Calculated properties

SnBa2Te3 [P-3m1] by PBEsol → V/N 38.3 Å3/atom